[r²SCAN+rVV10] AlN (wurtzite), Zn content 25% and Hf content 25% of cation sites, fully relaxed, single Al24Zn12Hf12N48 SQS: longitudinal sound speed along c at open circuit = 6.42 km/s
[HSE06] wurtzite GaN with Sc on 8.33% of the cation sites, stress-free, one quasi-random Ga44Sc4N48 cell (remark: not checked against measurements): longitudinal sound speed along c at open circuit = 7.88 km/s